Simulation summary

CuAgF6 (R-3, rhombohedral), -1.2% biaxial strain in the (11-20) plane by SevenNet-0 (machine-learned potential) → V/N 14.5 Å³ per atom